Relaxed structures from a DFT study of Hf on W's site at the 1/2⟨111⟩ screw dislocation in W (Im-3m)

They can include metastable forms and reference structures, such as a clean host or a free molecule. Learned potentials proposed many of the starting structures, and made any amorphous part.

The defect in the dipole's cell (HfW692), relaxed in PBEsol with the first 510 atoms held:
693
Lattice="27.0911 -24.573 1.3645 27.0911 24.573 -1.3645 0 0 8.1959" pbc="T T T"
W 27.739 21.22 -1.048
W 14.846 12.286 -0.56
W 38.057 12.286 -0.622
W 18.725 10.058 -0.394
W 34.188 10.056 -0.444
W 18.725 14.513 -0.394
W 34.188 14.516 -0.444
W 18.73 5.598 -0.292
W 22.596 7.825 -0.271
W 30.321 7.82 -0.297
W 26.46 10.053 -0.285
W 22.595 12.285 -0.315
W 30.324 12.285 -0.341
W 26.46 14.517 -0.285
W 22.596 16.746 -0.27
W 30.321 16.75 -0.297
W 30.312 3.35 -0.165
W 26.457 5.587 -0.202
W 26.457 18.983 -0.201
W 30.312 21.222 -0.164
W 18.73 1.13 -0.056
W 9.648 3.382 -0.082
W 22.593 3.359 -0.137
W 26.447 1.117 -0.048
W 26.448 23.455 -0.047
W 9.663 7.834 0.073
W 18.719 -3.354 0.215
W 14.889 -1.138 0.218
W 13.558 5.616 0.33
W 13.552 10.061 0.293
W 4.501 -1.111 0.377
W 36.767 14.515 0.355
W 14.84 -5.6 0.491
W 8.349 1.134 0.536
W 17.436 7.83 0.506
W 32.897 7.823 0.546
W 17.432 12.285 0.46
W 32.9 12.285 0.502
W 32.897 16.749 0.546
W 38.052 -10.062 0.614
W 4.494 3.365 0.618
W 21.306 10.056 0.584
W 29.036 10.053 0.603
W 25.172 12.285 0.616
W 21.306 14.514 0.584
W 29.035 14.518 0.603
W 13.577 1.143 0.677
W 17.444 3.369 0.681
W 21.307 5.595 0.679
W 29.031 5.586 0.688
W 25.172 7.822 0.658
W 25.172 16.748 0.659
W 29.031 18.985 0.689
W 10.966 -7.831 0.756
W 10.956 -3.378 0.835
W 25.167 3.355 0.781
W 25.166 21.217 0.783
W 21.302 1.125 0.865
W 29.02 1.113 0.852
W 8.365 5.604 0.854
W 7.092 -5.594 1.009
W 29.011 -3.359 1.044
W 17.446 -1.116 1.026
W 25.157 -1.118 0.955
W 25.147 -18.984 1.107
W 25.147 -5.588 1.108
W 21.292 -3.351 1.072
W 12.257 3.415 1.137
W 12.257 7.837 1.137
W 32.874 -18.973 1.198
W 29.008 -16.746 1.177
W 25.144 -14.517 1.191
W 21.28 -12.286 1.248
W 29.009 -12.286 1.222
W 25.144 -10.054 1.192
W 21.283 -7.821 1.204
W 29.009 -7.825 1.177
W 32.874 -5.599 1.199
W 7.067 -1.116 1.246
W 32.879 -14.514 1.3
W 32.879 -10.059 1.301
W 17.422 -5.593 1.263
W 16.141 10.059 1.327
W 35.477 12.286 1.317
W 16.141 14.512 1.328
W 17.416 -10.056 1.35
W 13.556 -3.378 1.437
W 3.211 1.126 1.408
W 16.149 5.603 1.419
W 35.476 16.746 1.351
W 13.547 -12.287 1.528
W 36.758 -12.287 1.467
W 13.547 -7.831 1.515
W 20.017 7.828 1.501
W 23.884 10.054 1.53
W 31.611 10.053 1.461
W 20.015 12.285 1.454
W 27.748 12.285 1.518
W 23.884 14.516 1.531
W 31.611 14.518 1.461
W 10.935 1.141 1.594
W 7.069 3.37 1.591
W 23.882 5.591 1.617
W 31.605 5.588 1.551
W 27.747 7.82 1.56
W 27.747 16.75 1.561
W 23.882 18.98 1.618
W 31.605 18.983 1.552
W 40.643 -10.062 1.658
W 16.163 1.133 1.737
W 20.019 3.365 1.655
W 27.739 3.351 1.683
W 27.739 21.22 1.684
W 9.673 -5.6 1.781
W 23.876 1.121 1.778
W 27.728 -23.452 1.859
W 20.012 -1.111 1.896
W 27.729 -1.121 1.861
W 10.956 5.617 1.943
W 27.721 -18.98 2.021
W 27.722 -5.591 2.021
W 23.865 -3.352 1.955
W 31.585 -3.365 1.984
W 23.857 -16.751 2.078
W 31.587 -16.744 2.137
W 27.72 -14.516 2.108
W 23.856 -12.286 2.12
W 27.72 -10.055 2.108
W 23.857 -7.821 2.079
W 31.587 -7.828 2.138
W 19.999 -5.588 2.088
W 5.793 -3.355 2.058
W 16.145 -3.365 2.138
W 9.624 -1.138 2.056
W 38.057 12.286 2.11
W 31.589 -12.286 2.185
W 19.993 -10.054 2.177
W 1.929 -1.114 2.218
W 14.85 7.834 2.201
W 14.846 12.286 2.172
W 35.463 -14.513 2.311
W 16.127 -12.286 2.321
W 35.463 -10.06 2.311
W 16.128 -7.826 2.288
W 5.783 1.13 2.329
W 18.725 10.058 2.338
W 34.188 10.056 2.288
W 18.725 14.513 2.338
W 34.188 14.516 2.288
W 14.865 3.382 2.354
W 18.73 5.598 2.44
W 30.321 7.82 2.435
W 26.46 10.053 2.447
W 22.595 12.285 2.417
W 30.324 12.285 2.391
W 26.46 14.517 2.447
W 30.321 16.75 2.435
W 39.348 -12.287 2.501
W 12.256 -10.059 2.502
W 12.257 -5.603 2.502
W 12.258 -1.144 2.499
W 26.457 5.587 2.53
W 22.596 7.825 2.461
W 22.596 16.746 2.462
W 26.457 18.983 2.531
W 9.648 3.382 2.65
W 22.593 3.359 2.595
W 30.312 3.35 2.567
W 30.312 21.222 2.568
W 18.73 1.13 2.676
W 26.447 1.117 2.684
W 26.448 23.455 2.685
W 22.584 -1.114 2.787
W 30.302 -1.126 2.774
W 9.663 7.834 2.805
W 26.437 -21.217 2.856
W 8.368 -3.366 2.867
W 18.719 -3.354 2.947
W 26.438 -3.355 2.857
W 30.297 -18.976 2.959
W 26.432 -16.749 2.979
W 22.568 -14.518 3.035
W 26.432 -12.285 3.023
W 22.568 -10.053 3.035
W 26.432 -7.823 2.98
W 22.573 -5.587 2.95
W 30.297 -5.596 2.959
W 14.889 -1.138 2.95
W 13.552 10.061 3.025
W 34.168 -16.743 3.132
W 30.298 -14.515 3.054
W 18.704 -12.286 3.137
W 30.298 -10.057 3.055
W 18.707 -7.823 3.093
W 34.168 -7.831 3.133
W 4.501 -1.111 3.109
W 13.558 5.616 3.062
W 36.767 14.515 3.087
W 34.172 -12.286 3.178
W 14.84 -5.6 3.223
W 17.436 7.83 3.238
W 17.432 12.285 3.192
W 32.9 12.285 3.234
W 38.052 -14.512 3.345
W 14.837 -10.058 3.283
W 38.052 -10.062 3.346
W 8.349 1.134 3.268
W 32.897 7.823 3.278
W 21.306 10.056 3.316
W 29.036 10.053 3.335
W 25.172 12.285 3.348
W 21.306 14.514 3.316
W 29.035 14.518 3.335
W 32.897 16.749 3.278
W 13.577 1.143 3.409
W 4.494 3.365 3.35
W 17.444 3.369 3.413
W 21.307 5.595 3.411
W 29.031 5.586 3.42
W 25.172 7.822 3.39
W 25.172 16.748 3.391
W 29.031 18.985 3.421
W 10.966 -7.831 3.488
W 25.167 3.355 3.513
W 25.166 21.217 3.515
W 10.956 -3.378 3.567
W 21.302 1.125 3.597
W 29.02 1.113 3.584
W 8.365 5.604 3.586
W 7.092 -5.594 3.741
W 25.157 -1.118 3.687
W 29.011 -21.213 3.774
W 25.147 -18.984 3.839
W 25.147 -5.588 3.84
W 21.292 -3.351 3.804
W 29.011 -3.359 3.776
W 17.446 -1.116 3.758
W 32.874 -18.973 3.93
W 29.008 -16.746 3.909
W 25.144 -14.517 3.923
W 25.144 -10.054 3.924
W 21.283 -7.821 3.936
W 29.009 -7.825 3.909
W 32.874 -5.599 3.931
W 12.257 3.415 3.869
W 12.257 7.837 3.869
W 32.879 -14.514 4.032
W 21.28 -12.286 3.98
W 29.009 -12.286 3.954
W 32.879 -10.059 4.033
W 17.422 -5.593 3.995
W 7.067 -1.116 3.978
W 35.477 12.286 4.049
W 17.416 -10.056 4.082
W 3.211 1.126 4.14
W 16.141 10.059 4.059
W 16.141 14.512 4.06
W 35.476 16.746 4.083
W 36.758 -12.287 4.199
W 13.547 -7.831 4.247
W 13.556 -3.378 4.169
W 16.149 5.603 4.151
W 20.017 7.828 4.233
W 31.611 10.053 4.193
W 20.015 12.285 4.186
W 31.611 14.518 4.193
W 13.547 -12.287 4.26
W 10.935 1.141 4.326
W 7.069 3.37 4.323
W 23.882 5.591 4.349
W 31.605 5.588 4.283
W 27.747 7.82 4.292
W 23.884 10.054 4.262
W 27.748 12.285 4.25
W 23.884 14.516 4.263
W 27.747 16.75 4.293
W 31.605 18.983 4.283
W 40.643 -10.062 4.39
W 20.019 3.365 4.387
W 27.739 3.351 4.415
W 23.882 18.98 4.35
W 27.739 21.22 4.416
W 9.673 -5.6 4.513
W 16.163 1.133 4.469
W 23.876 1.121 4.51
W 27.728 -23.452 4.591
W 20.012 -1.111 4.628
W 27.729 -1.121 4.593
W 23.865 -3.352 4.687
W 31.585 -3.365 4.716
W 10.956 5.617 4.675
W 27.721 -18.98 4.753
W 23.857 -16.751 4.81
W 27.72 -14.516 4.84
W 27.72 -10.055 4.84
W 23.857 -7.821 4.811
W 19.999 -5.588 4.82
W 27.722 -5.591 4.753
W 5.793 -3.355 4.79
W 9.624 -1.138 4.788
W 38.057 12.286 4.842
W 31.587 -16.744 4.869
W 23.856 -12.286 4.852
W 31.589 -12.286 4.917
W 19.993 -10.054 4.909
W 31.587 -7.828 4.87
W 16.145 -3.365 4.87
W 14.85 7.834 4.933
W 14.846 12.286 4.904
W 35.463 -14.513 5.043
W 35.463 -10.06 5.043
W 16.128 -7.827 5.02
W 1.929 -1.114 4.95
W 34.188 10.056 5.02
W 34.188 14.516 5.02
W 16.127 -12.286 5.053
W 5.783 1.13 5.061
W 14.865 3.382 5.086
W 18.725 10.058 5.07
W 22.595 12.285 5.149
W 30.324 12.285 5.123
W 18.725 14.513 5.07
W 39.348 -12.287 5.233
W 12.256 -10.059 5.234
W 12.257 -5.603 5.234
W 12.258 -1.144 5.231
W 18.73 5.598 5.172
W 22.596 7.825 5.193
W 30.321 7.82 5.167
W 26.46 10.053 5.179
W 26.46 14.517 5.179
W 22.596 16.746 5.194
W 30.321 16.75 5.167
W 22.593 3.359 5.327
W 30.312 3.35 5.299
W 26.457 5.587 5.262
W 26.457 18.983 5.263
W 30.312 21.222 5.3
W 18.73 1.13 5.408
W 26.447 1.117 5.416
W 9.648 3.382 5.382
W 26.448 23.455 5.417
W 22.584 -1.114 5.519
W 30.302 -1.126 5.506
W 9.663 7.834 5.537
W 26.437 -21.217 5.588
W 8.368 -3.366 5.599
W 26.438 -3.355 5.589
W 30.297 -18.976 5.691
W 26.432 -16.749 5.711
W 26.432 -7.823 5.712
W 22.573 -5.587 5.682
W 30.297 -5.596 5.691
W 18.719 -3.354 5.679
W 14.889 -1.138 5.682
W 22.568 -14.518 5.767
W 30.298 -14.515 5.786
W 26.432 -12.285 5.755
W 22.568 -10.053 5.767
W 30.298 -10.057 5.786
W 18.707 -7.823 5.825
W 4.501 -1.111 5.841
W 13.558 5.616 5.794
W 13.552 10.061 5.757
W 36.767 14.515 5.819
W 34.168 -16.743 5.864
W 18.704 -12.286 5.869
W 34.172 -12.286 5.91
W 34.168 -7.831 5.865
W 17.432 12.285 5.924
W 14.837 -10.058 6.015
W 14.84 -5.6 5.955
W 8.349 1.134 6
W 17.436 7.83 5.97
W 32.897 7.823 6.01
W 21.306 10.056 6.048
W 32.9 12.285 5.966
W 21.306 14.514 6.048
W 32.897 16.749 6.01
W 38.052 -14.512 6.077
W 38.052 -10.062 6.078
W 13.577 1.143 6.141
W 4.494 3.365 6.082
W 17.444 3.369 6.145
W 21.307 5.595 6.143
W 25.172 7.822 6.122
W 29.036 10.053 6.067
W 25.172 12.285 6.08
W 29.035 14.518 6.067
W 25.172 16.748 6.123
W 10.966 -7.831 6.22
W 25.167 3.355 6.245
W 29.031 5.586 6.152
W 29.031 18.985 6.153
W 25.166 21.217 6.247
W 10.956 -3.378 6.299
W 21.302 1.125 6.329
W 29.02 1.113 6.316
W 8.365 5.604 6.318
W 25.157 -1.118 6.419
W 29.011 -21.213 6.506
W 7.092 -5.594 6.473
W 21.292 -3.351 6.536
W 29.011 -3.359 6.508
W 17.446 -1.116 6.49
W 25.147 -18.984 6.571
W 29.008 -16.746 6.641
W 29.009 -7.825 6.641
W 25.147 -5.588 6.572
W 12.257 3.415 6.601
W 12.257 7.837 6.601
W 32.874 -18.973 6.662
W 25.144 -14.517 6.655
W 21.28 -12.286 6.712
W 29.009 -12.286 6.686
W 25.144 -10.054 6.655
W 21.283 -7.821 6.668
W 17.422 -5.593 6.727
W 32.874 -5.599 6.663
W 7.067 -1.116 6.71
W 32.879 -14.514 6.764
W 17.416 -10.056 6.814
W 32.879 -10.059 6.765
W 16.141 10.059 6.791
W 35.477 12.286 6.781
W 16.141 14.512 6.792
W 35.476 16.746 6.815
W 36.758 -12.287 6.931
W 13.556 -3.378 6.901
W 3.211 1.126 6.872
W 16.149 5.603 6.883
W 31.611 10.053 6.925
W 20.015 12.285 6.918
W 31.611 14.518 6.926
W 13.547 -12.287 6.992
W 13.547 -7.831 6.979
W 31.605 5.588 7.015
W 20.017 7.828 6.965
W 27.747 7.82 7.024
W 23.884 10.054 6.994
W 27.748 12.285 6.982
W 23.884 14.516 6.995
W 27.747 16.75 7.025
W 31.605 18.983 7.016
W 40.643 -10.062 7.122
W 10.935 1.141 7.058
W 7.069 3.37 7.055
W 20.019 3.365 7.119
W 27.739 3.351 7.147
W 23.882 5.591 7.081
W 23.882 18.98 7.082
W 9.673 -5.6 7.245
W 16.163 1.133 7.201
W 23.876 1.121 7.242
W 27.728 -23.452 7.323
W 27.729 -1.121 7.325
W 23.865 -3.352 7.419
W 31.585 -3.365 7.448
W 20.012 -1.111 7.36
W 10.956 5.617 7.407
W 27.721 -18.98 7.485
W 23.857 -16.751 7.542
W 23.857 -7.821 7.543
W 27.722 -5.591 7.485
W 5.793 -3.355 7.522
W 9.624 -1.138 7.52
W 31.587 -16.744 7.601
W 27.72 -14.516 7.572
W 23.856 -12.286 7.584
W 31.589 -12.286 7.649
W 19.993 -10.054 7.641
W 27.72 -10.055 7.572
W 31.587 -7.828 7.602
W 19.999 -5.588 7.552
W 16.145 -3.365 7.602
W 1.929 -1.114 7.682
W 14.85 7.834 7.665
W 35.463 -14.513 7.775
W 16.127 -12.286 7.785
W 35.463 -10.06 7.775
W 16.128 -7.827 7.752
W 5.783 1.13 7.793
W 14.865 3.382 7.819
W 39.348 -12.287 7.966
W 12.256 -10.059 7.966
W 12.257 -5.603 7.966
W 12.258 -1.144 7.963
W 30.302 -1.126 8.238
W 26.437 -21.217 8.32
W 8.368 -3.366 8.331
W 26.438 -3.355 8.321
W 22.584 -1.114 8.251
W 30.297 -18.976 8.423
W 26.432 -16.749 8.443
W 26.432 -7.823 8.444
W 22.573 -5.587 8.414
W 30.297 -5.596 8.423
W 22.568 -14.518 8.499
W 30.298 -14.515 8.518
W 26.432 -12.285 8.487
W 22.568 -10.053 8.499
W 30.298 -10.057 8.519
W 34.168 -16.743 8.596
W 18.704 -12.286 8.601
W 34.172 -12.286 8.642
W 18.707 -7.823 8.557
W 34.168 -7.831 8.597
W 14.837 -10.058 8.748
W 38.052 -14.512 8.809
W 29.011 -21.213 9.238
W 44.514 5.601 -0.096
W 40.629 3.403 0.097
W 34.159 -3.371 0.227
W 38.006 -1.14 0.229
W 40.637 7.834 0.154
W 47.114 -3.37 0.286
W 43.257 -1.144 0.358
W 50.968 -1.122 0.41
W 36.762 5.602 0.42
W 36.766 10.06 0.357
W 47.105 1.108 0.524
W 38.043 -5.625 0.578
W 36.711 1.141 0.693
W 32.883 3.354 0.693
W 47.092 5.591 0.724
W 21.31 18.974 0.678
W 41.942 -7.837 0.834
W 43.234 3.374 0.78
W 43.22 7.831 0.927
W 41.961 -3.392 0.985
W 32.872 -1.132 0.964
W 45.824 -5.605 1.072
W 39.352 1.147 1.148
W 39.346 5.609 1.142
W 39.347 10.061 1.139
W 21.284 -16.75 1.204
W 49.686 -3.361 1.228
W 36.739 -3.384 1.284
W 45.829 -1.14 1.305
W 17.417 -14.515 1.352
W 36.753 -7.835 1.438
W 49.679 1.113 1.419
W 35.475 7.828 1.352
W 35.456 3.366 1.503
W 20.019 16.741 1.501
W 41.983 1.156 1.638
W 45.814 3.36 1.585
W 40.647 -5.62 1.692
W 31.592 1.11 1.744
W 44.528 -7.834 1.869
W 35.439 -1.133 1.903
W 41.931 5.612 1.869
W 41.928 10.059 1.921
W 23.866 -21.22 1.954
W 44.54 -3.378 2.042
W 40.668 -1.146 2.019
W 38.055 7.835 2.126
W 19.993 -14.518 2.178
W 35.454 -5.604 2.22
W 48.397 -1.128 2.225
W 38.042 3.38 2.21
W 52.248 1.117 2.32
W 44.55 1.115 2.389
W 48.385 3.35 2.436
W 34.181 5.593 2.378
W 39.347 -7.841 2.502
W 39.348 -3.416 2.499
W 34.156 1.116 2.613
W 44.514 5.599 2.635
W 43.242 -5.608 2.783
W 40.637 3.394 2.821
W 40.636 7.836 2.885
W 22.573 -18.986 2.95
W 34.161 -3.37 2.958
W 47.113 -3.37 3.019
W 38.029 -1.141 2.959
W 18.708 -16.747 3.095
W 43.264 -1.151 3.085
W 50.969 -1.123 3.143
W 36.766 10.059 3.088
W 36.762 5.603 3.15
W 38.046 -5.619 3.308
W 47.109 1.109 3.257
W 36.716 1.138 3.426
W 32.883 3.355 3.425
W 21.309 18.974 3.411
W 43.242 3.378 3.509
W 47.09 5.591 3.458
W 41.941 -7.836 3.565
W 41.955 -3.39 3.711
W 32.873 -1.131 3.695
W 43.22 7.83 3.661
W 45.825 -5.605 3.803
W 21.284 -16.75 3.936
W 39.346 1.145 3.892
W 39.343 5.611 3.875
W 39.347 10.062 3.871
W 36.739 -3.385 4.015
W 49.685 -3.361 3.959
W 45.832 -1.137 4.031
W 17.417 -14.514 4.084
W 35.475 7.828 4.085
W 36.754 -7.835 4.169
W 49.678 1.113 4.151
W 35.456 3.365 4.237
W 20.019 16.741 4.233
W 41.997 1.13 4.264
W 45.818 3.354 4.31
W 40.648 -5.621 4.425
W 31.591 1.111 4.476
W 44.528 -7.833 4.601
W 35.439 -1.133 4.633
W 41.927 5.611 4.595
W 23.867 -21.22 4.686
W 41.929 10.06 4.652
W 44.539 -3.374 4.774
W 40.674 -1.142 4.761
W 19.993 -14.517 4.911
W 38.042 3.387 4.936
W 38.055 7.835 4.857
W 35.454 -5.605 4.951
W 48.397 -1.128 4.959
W 44.543 1.11 5.118
W 52.248 1.117 5.052
W 34.181 5.593 5.11
W 39.347 -7.84 5.233
W 39.348 -3.423 5.231
W 48.386 3.351 5.169
W 34.15 1.117 5.344
W 44.511 5.596 5.369
W 43.242 -5.608 5.513
W 40.641 3.385 5.549
W 40.636 7.836 5.618
W 22.573 -18.985 5.682
W 34.159 -3.371 5.689
W 47.113 -3.369 5.75
W 38.019 -1.162 5.687
W 18.709 -16.745 5.827
W 43.267 -1.163 5.81
W 36.766 10.058 5.821
W 50.968 -1.122 5.875
W 36.761 5.603 5.882
W 38.045 -5.62 6.039
W 47.11 1.108 5.987
W 21.309 18.974 6.142
W 36.7 1.135 6.157
W 32.882 3.355 6.157
W 43.254 3.39 6.226
W 47.091 5.59 6.188
W 41.942 -7.837 6.297
W 41.958 -3.396 6.446
W 32.873 -1.131 6.427
W 43.219 7.83 6.391
W 45.823 -5.603 6.534
W 39.265 1.14 6.625
W 39.343 5.614 6.603
W 39.347 10.061 6.603
W 21.284 -16.75 6.669
W 36.734 -3.388 6.748
W 49.686 -3.361 6.691
W 17.416 -14.515 6.817
W 45.827 -1.137 6.766
W 35.475 7.828 6.817
W 36.753 -7.836 6.901
W 49.676 1.113 6.883
Hf 41.95 1.12 7.048
W 35.455 3.368 6.968
W 45.818 3.358 7.046
W 20.018 16.742 6.965
W 40.649 -5.622 7.157
W 31.59 1.11 7.208
W 44.528 -7.833 7.333
W 41.929 5.607 7.33
W 23.866 -21.221 7.418
W 35.434 -1.135 7.366
W 41.928 10.06 7.385
W 44.542 -3.38 7.51
W 40.626 -1.212 7.482
W 19.994 -14.516 7.643
W 38.056 7.833 7.591
W 35.454 -5.605 7.684
W 48.396 -1.129 7.691
W 38.038 3.386 7.671
W 52.249 1.117 7.784
W 34.181 5.594 7.842
W 44.567 1.118 7.867
W 48.384 3.351 7.901
W 39.347 -7.841 7.965
W 39.338 -3.428 7.963
W 34.156 1.116 8.078
W 43.242 -5.609 8.247
W 22.574 -18.985 8.414
W 18.707 -16.749 8.559
